YSc(BO₃)₂ (space group R3̄, no. 148) by r2SCAN -> per-axis rms displacement of Y atoms from equilibrium at 298 K 0.074 Å, per-axis rms displacement of Sc atoms from equilibrium at 298 K 0.069 Å, per-axis rms displacement of B atoms from equilibrium at 298 K 0.073 Å, per-axis rms displacement of O atoms from equilibrium at 298 K 0.085 Å
KFeCl4 (space group Pnna) by r2SCAN+U+rVV10 and HSE06 -> max. polar LO freq. 408 cm⁻¹